DFT results

Task: estimate the r²SCAN result for LuBiO3 in Pnma.
Answer: electron band mass 0.70 m_0

Q: What does PET-MAD-S 1.6 (machine-learned potential) give for Ag2InSbSe4 in #39?
A: The formation enthalpy is -0.30 eV per atom.